Simulation summary

PbHf0.25Ti0.75O3/Y0.5Bi0.5ScO3 (substrate: SrTiO3(001)) | a dielectric-dependent hybrid+SOC | valence-band offset (PbHf0.25Ti0.75O3 minus Y0.5Bi0.5ScO3): 0.000235 eV | calculated E_g(PbHf0.25Ti0.75O3): 2.45 eV | calculated E_g(Y0.5Bi0.5ScO3): 4.16 eV
Pnma BiCuS2(100) with a Fm-3m Pt(110) overlayer, fit 3 | r2SCAN+rVV10 with HSE06 band edges (remark: this method failed a lab check: a barrier's change between two metals on one substrate) | Schottky barrier to the conduction band: 0.588 eV | Schottky barrier to the valence band: 0.614 eV
alpha-cristobalite GaO4P | r2SCAN | net magnetization: 0.0 μ_B/atom
monolayer WS2 on a PtTe2 electrode | r2SCAN+rVV10 with HSE06 band edges (remark: this method failed a lab check: a barrier's change between two contacts, against spectra) | Schottky barrier to the conduction band: 0.627 eV | Schottky barrier to the valence band: 1.44 eV